DFT results

Calculations on In<sub>3</sub>AlAs<sub>4</sub> (No. 1) (Cm order with 42% unlike pairs) with GGA-PBE yield an a of 4.288 Å, a lattice parameter b of 7.434 Å, a unit cell dimension c of 7.441 Å, a theoretical density of 4.982 g/cm³ and an average nearest-neighbor distance of 2.578 Å. With PET-OMat-S (machine-learned potential), we obtain for Ni<sub>4</sub>CdGe (No. 187) a V/N of 13 Å^3/atom.